DFT results

Compound  Space group  Theory  Calculated bandgap energy [eV]
LiBaInCl6  No. 149  HISS  5.88
SnNi2Se3  P-3m1  WC  0.00